Within SCAN, TiSi (titanium monosilicide) (space group P4/mmm, No. 123) is found to have a density of states N(E) averaged over approximately E$_{F}$ ± 0.2 eV of 0.540 states/eV per atom.